Simulation summary

AgCdCr4Se8 (F-43m)
functional: r2SCAN meta-GGA
remark: metallic, and in good metals electrons carry most of the heat
bulk over shear modulus: 3.91
longitudinal sound speed: 4.11 km/s
transverse sound speed: 1.80 km/s
mean sound speed: 2.03 km/s
Debye temperature: 215 K
minimum lattice thermal conductivity: 0.54 W/(m K)